Rb2CuAuBr6 in I4/mmm, No. 139 / DFT-r2SCAN / heat of formation -1.15 eV per atom
Mg3CdZn4O8 in C2 / DFT-HSE06 (remark: doubtful: it includes the strain energy of another functional's geometry) / heat of formation -1.91 eV per atom